DFT results

formula & system & functional & remark & result \\
\hline
B4 ZnO & Ti_Zn, charge +2, no free-carrier scattering, averaged over directions & PBEsol (partly with r2SCAN force constants) + T-matrix and Boltzmann transport & the same calculation in r2SCAN missed its lab check on dopants that give free carriers; the defect's scattering is probably a little low & κL at 300 K with 1 × 10¹⁷ defects/cm³ 46.4 W m⁻¹ K⁻¹; κ_lat(300 K) at a defect concentration of 1×10¹⁸ cm⁻³ 46.2 W m⁻¹ K⁻¹; phonon thermal conductivity at 300 K and a defect density of 1 × 10¹⁹ cm⁻³ 44.8 W m⁻¹ K⁻¹; lattice thermal conductivity κL (300 K, 1e20 defects/cm³) 35.8 W m⁻¹ K⁻¹; lattice part of the thermal conductivity at 300 K with 1 × 10²¹ defects per cm³ 17.5 W m⁻¹ K⁻¹ \\
non-crystalline In–Ga–Zn oxide with [In]:[Ga]:[Zn] = 2:1:3 & O atom (neighbours Zn at 1.99 Å (which has 4 O), In at 2.18 Å (5 O), In at 2.20 Å (4 O), In at 2.21 Å (6 O); 3.35 Å from the defect) at an O vacancy holding one H (charge 0; as H on metal; the missing O was bonded to 2 In and 2 Zn; nearest metals Zn at 1.9 Å, In at 2.0 Å, Zn at 2.0 Å, In at 2.5 Å and In at 3.5 Å) & r²SCAN & a learned potential made the glass; it may ionize in a larger cell; this form is never the stable one in HSE06 & s contribution to the local spin moment in the PAW sphere 0.014 electrons; l = 1 projected spin population in the atom's PAW augmentation sphere 0.057 electrons \\